Within ωB97M-V/SMD//B3LYP-D4, the first transition state in the aqueous oxidation of the Si-H bond of SiH2(GeH3)-H (a cluster model of SiGe) by H2O2 with HF (3 further explicit waters, etchant at 1 mol/L, its parts already together, multistep oxidation; at this point: Si-O forms and 4 H transfers) is found to have a WBI of the Si–H bond to the leaving group of 0.92, an IAO-derived charge of the silicon center of 0.57 e, a net atomic charge of the leaving H from IAO population analysis of -0.16 e and a Wiberg bond order of the Si–O bond being formed of 0.20.